Zr-Co-Ni-Zn compound ZrCoNiZn [F4̄3m]; DFT-PBEsol; E_f: -0.33 eV atom⁻¹
RbKCd2As2 [P-3m1]; PET-OMAD-S (machine-learned potential); atomic volume: 30.5 Å3/atom
KAgTe [P-62m]; DFT-PBEsol; DOS within ~0.4 eV of EF: 0.156 states/eV per atom
Ca₂AsSb₂ [Immm]; DFT-HSE06 (remark: without LO-TO splitting); maximum zone-center phonon frequency (no LO-TO splitting): 218 cm^-1